Zr5BN4 (C2/m, No. 12)
functional: r2SCAN
remark: 96% if the elements aren't told apart
share of the equilibrium shape on its main form of face: 65 %